MACE-MPA-0 (machine-learned potential) predicts that Al1 Ga1 N2 (P3m1) (P3m1-ordered, unlike-pair fraction 50%) has an energy relative to the P3m1 order with 17% unlike pairs of 2.929 meV/atom.
DFT (PBEsol) gives Si4 Ta1 Ti3 (Pmmm) (uniaxially strained by -1.6% along [100]) a density of states within about 0.2 eV of the Fermi level of 0.569 states/eV per atom, an energy relative to the unstrained cell of 1.726 meV/atom and a uniaxial stress, positive in tension of -2.646 GPa.
DFT (PBEsol) predicts that a two-dimensional structure of Br6 Mg2 Sn1 (in-plane strain: -1.5%, biaxial) has a calculated smallest direct gap of 3.214 eV.
SevenNet-l3i5 (machine-learned potential) predicts that Co1 Ge2 Mn1 Mo2 (P3m1) has a volume of 14 Å³/atom.
DFT (PBEsol) predicts that Ce1 Ga3 Pt1 (I-4m2) has a net moment of 0.1 μB/atom.
DFT (PBE) gives KLaZr2O6 (P4/mmm) (at 2.5 GPa) (remark: doubtful) a hole mass (harmonic mean over directions) of 1.628 m_e.
PET-OMat-S (machine-learned potential) predicts that HfW2Ge3Si3 (I4mm) (remark: without LO-TO splitting) has a top optical phonon of 388 cm-1.
DFT (PBEsol) predicts that Ba2HfRuO6 (P4/mmm) (+1.6% biaxial strain in the (001) plane, other dimensions held) (remark: not the ground state) has a density of states within about 0.2 eV of the Fermi level of 0.411 states/eV per atom, a spin polarisation near the Fermi level of -4.20 % and a largest spin moment on one atom of 1.097 μB.
DFT (PBEsol) gives Ta2Si4C5 (R-3m) (at 3 GPa) a density of states within about 0.4 eV of the Fermi level of 0.178 states/eV per atom.
revTPSS gives D022 VNi3 (I4/mmm) a density of states within about 0.2 eV of the Fermi level of 0.683 states/eV per atom and a mean Fermi velocity of 2.679 10⁵ m/s.
DFT (PBEsol) gives Li1 P1 Pb1 (P4_2/mmc) a lowest optical phonon at the zone centre (negative if imaginary) of -138.1 cm⁻¹.
DFT-LDA gives Hg1 S4 Zn3 (Cm) a hole mass (harmonic mean over directions) of 0.334 m_e.
DFT (PBE) predicts that Cd4 S3 Te1 (P-43m) (uniaxially strained by +2.4% along [111], zero transverse strain) has a hole mass (harmonic mean over directions) of 0.232 m_e.
PBEsol+D3 predicts that a two-dimensional structure of Ga1 In1 S2 has a calculated smallest direct gap of 1.922 eV.
DFT-LDA predicts that C3 Ge1 Sn4 (P3m1) (-1.2% isotropic strain within the (11-20) plane) has a volume of 17 Å³/atom.
SevenNet-l3i5 (machine-learned potential) gives Hf1 O3 Zn1 (R3c) (+1% isotropic strain within the (11-20) plane) a volume of 12 Å³/atom.
PET-OMat-S (machine-learned potential) predicts that Cr1 Mo1 Sb4 (P2/m) has a volume of 23 Å³/atom.
r2SCAN meta-GGA gives In2GaAlO6 (Cm) (-1% biaxial strain in the (001) plane) a longest distance from In to its first shell of neighbours of 2.342 Å and a strain normal to the (001) plane of 0.893 %.
PW91 predicts that a two-dimensional structure of Au1 Br1 has a mean electron mass of 1.66 m_e.
HSE06@PBE predicts that As2 O7 Zn2 (C2/m) has a calculated band gap of 3.7 eV.
DFT (PBEsol) gives Hf3ZrO8 (Pmmm) a density of 9.836 g/cm³, a mean distance to the nearest neighbour of 2.175 Å, a lattice constant a of 3.558 Å, a lattice constant b of 5.032 Å, a lattice constant c of 7.116 Å and a mean distance from the Zr site to its 8 nearest neighbours of 2.190 Å.
SCAN predicts that Al1 Ru1 Ta1 Ti1 (P4mm) (remark: doubtful: it includes the strain energy of another functional's geometry) has an energy of formation of -0.4 eV/atom.
DFT (PBEsol) gives Cd1 Mg1 Se2 (I-42d) a lowest optical phonon at the zone centre (negative if imaginary) of 49.00 cm⁻¹, a mean electronic relative permittivity of 5.894 and a long-wavelength refractive index (mean over directions) of 2.428.
GW (G₀W₀@PBE) gives Lu1 O3 Y1 (P3m1) (uniaxially strained by +1.6% along [0001]) (remark: doubtful: the result may have an error that comes from the set-up or the analysis) a calculated smallest direct gap of 4.408 eV.
HSE06@PBE gives Cl6 Cs2 Rb1 Y1 (Fm-3m) a calculated band gap of 6.2 eV.
PET-OMAD-S (machine-learned potential) gives C1 N7 Nb8 (C2/m) a shear modulus (Hill average) of 169.5 GPa, a Young's modulus (Hill average) of 426.9 GPa, a Poisson's ratio (Hill average) of 0.260, a longitudinal speed of sound in a polycrystal of 7.863 km/s, a transverse speed of sound in a polycrystal of 4.481 km/s and an elastic Debye temperature of 677.3 K.
Stillinger-Weber (force field) gives Hg1 S2 Zn1 (P3m1) a bulk modulus of 87 GPa.
rigid-ion Morse (force field) gives Ba1 O6 Sr1 Ti2 (Amm2) (uniaxially strained by -1.5% along [001]) (remark: doubtful) an energy relative to the unstrained cell of 2.261 meV/atom and a uniaxial stress, positive in tension of -3.878 GPa.
rigid-ion Morse (force field) predicts that cubic BaTiO3 (Pm-3m) (-4.5% biaxial strain in the (001) plane) has a lowest optical phonon at the zone centre (negative if imaginary) of 75.95 cm⁻¹.
DFT (PBEsol) gives Fe1 Ni1 Pd1 Pt1 (P2/m) a net moment of 1.1 μB/atom.
PET-OMAD-S (machine-learned potential) predicts that Ta2WC3 (C2/m) (+0.5% biaxial strain in the (001) plane) has a volume of 11 Å³/atom.
PET-OMat-S (machine-learned potential) gives Pd1 Pt1 Si2 (Pmc2_1) (+3% (001) biaxial strain, out-of-plane dimension fixed) an energy relative to the unstrained cell of 26.91 meV/atom and a mean in-plane stress, positive in tension of 8.710 GPa.